Computed values

formula	method	remark	result
SnO2(110)–Co(0001) interface	r²SCAN+rVV10 with HSE06 band edges	-	electron barrier -0.209 eV
Al(100) (Fm-3m) deposited on La2Si2O7(100) (P2_1/c)	r²SCAN+rVV10 with HSE06 band edges	this method failed a lab check: a barrier's change between two metals on one substrate	electron barrier 4.32 eV; hole barrier 2.63 eV